Simulation summary

Q: What does HSE06 on r²SCAN geometries give for an O atom (bonded to 3 In and 1 Zn; 3.46 Å from the defect) at an O vacancy (charge 0; the missing O was bonded to 1 In, 1 Ga and 1 Zn; nearest metals In at 1.7 Å, Ga at 1.7 Å, Zn at 2.4 Å, Ga at 3.0 Å and Zn at 3.7 Å) in a-InGaZnO₄ (low density, 4.75 g/cc) (remark: such values missed their lab check; a learned potential made the glass; the sign means little, as η is near 1)?
A: The NQCC C_Q for ¹⁷O is 2.68 MHz.